{"compound": "CdAg₂GeTe₃S", "space_group": "P1", "method": "hybrid DFT (HSE06)", "density [g/cm³]": 5.657, "mean distance to the nearest neighbour [Å]": 2.512, "lattice constant a [Å]": 6.262, "lattice constant b [Å]": 6.328, "lattice constant c [Å]": 7.413, "mean distance from Te to its 4 nearest neighbours [Å]": 2.764}
{"compound": "Rh₂YLaGe₄", "space_group": "C2/m", "system": "lead dopant on a germanium site (site 2 of 3), 1 out of 16", "method": "DFT (r2SCAN)", "density of states within about 0.4 eV of the Fermi level [states/eV per atom]": 0.392}
{"compound": "VMnCsCl₆ (112̄0)", "space_group": "P312", "system": "9.5-Å-thick slab", "method": "WC", "remark": "doubtful: it includes the strain energy of another functional's geometry", "surface energy [J/m2]": 0.20}
{"compound": "chalcopyrite GaCuTe₂", "space_group": "I4̄2d", "system": "germanium dopant on a tellurium site, 1 out of 16", "method": "DFT-PBEsol", "substitution energy [eV]": 1.35}